Calculated properties

SiH2Cl2 adsorbed on a freestanding MoS2 monolayer with one S vacancy per 16 top-layer S sites, molecular adsorption, coverage 0.72 nm⁻² | r²SCAN+rVV10 | net Bader charge on the adsorbate -0.01 e | vacuum level shift on adsorption -0.17 eV
H2O adsorbed on monolayer WS2 (freestanding), molecular adsorption, coverage 0.72 nm⁻² | r²SCAN+rVV10 | net Bader charge on the adsorbate -0.01 e | vacuum level shift on adsorption 0.25 eV
HF adsorbed at the a-Si3N4 surface with 4.3 nm⁻² F and 4.3 nm⁻² NH, molecular adsorption, coverage 0.86 nm⁻² | r²SCAN+rVV10 (remark: one small patch, and a learned potential made the glass; the surface is metastable, as it has a lower form) | net Bader charge on the adsorbate -0.07 e | vacuum level shift on adsorption 0.38 eV
CH2C adsorbed on Si-terminated C54-TiSi2(111) | rev-vdW-DF2 | net Bader charge on the adsorbate -1.65 e | work function change on adsorption (one adsorbate per 1.36 nm²) -0.15 eV | highest harmonic wavenumber of the adsorbate 3079 cm-1
Rh(CH2CHCH)(CO)2/RhSi(011) (MnP-type, Si-terminated, axes b < a < c) | rev-vdW-DF2 | net Bader charge on the adsorbate -1.59 e | work function change on adsorption (one adsorbate per 1.58 nm²) 0.13 eV | highest harmonic wavenumber of the adsorbate 2995 cm-1
atomic F adsorbed on hydroxylated tetragonal SrTiO3(001), SrO-ended, with 3.3 OH that bridge two Sr and 3.3 lattice OH per nm², surface coverage 0.83 /nm² | r²SCAN+rVV10 (remark: the real surface's reconstruction is left out; the surface is metastable, as it has a lower form; a bond of the surface opens) | net Bader charge on the adsorbate -0.85 e | vacuum level shift on adsorption 0.54 eV | magnitude of the adsorbate's Hirshfeld spin moment 0.00 μB
C2H6/CoSi2(111), clean surface, Si-Co-Si trilayer termination, molecular adsorption, coverage 0.91 nm⁻² | r²SCAN+rVV10 | net Bader charge on the adsorbate -0.03 e | work function change on adsorption -0.07 eV
NHN(ads) on Ru(0001) | rev-vdW-DF2 | net Bader charge on the adsorbate -0.73 e | work function change on adsorption (one adsorbate per 1.02 nm²) -0.15 eV | highest harmonic wavenumber of the adsorbate 3217 cm-1
H adatom on Ni(111) | rev-vdW-DF2 | net Bader charge on the adsorbate -0.24 e | work function change on adsorption (one adsorbate per 0.85 nm²) 0.01 eV | highest harmonic wavenumber of the adsorbate 1125 cm-1
BHN(C(CH3)(NCH3))(CH3)(ads) on Rh(111) | rev-vdW-DF2 (remark: some starts fell apart, so it may be short-lived) | net Bader charge on the adsorbate -0.09 e | work function change on adsorption (one adsorbate per 1.01 nm²) -1.38 eV | highest harmonic wavenumber of the adsorbate 3035 cm-1
HNEtMe adsorbed on bare RuAl(110), molecular adsorption, coverage 1.00 nm⁻² | r²SCAN+rVV10 | net Bader charge on the adsorbate 0.08 e | work function change on adsorption -1.17 eV
Si(100)-(2×1) with one Cl on each dimer atom and adsorbed BH3, molecular adsorption, coverage 0.85 nm⁻² | r²SCAN+rVV10 (remark: at best metastable, as a reacted form is lower in r2SCAN+rVV10) | net Bader charge on the adsorbate -0.08 e | vacuum level shift on adsorption 0.04 eV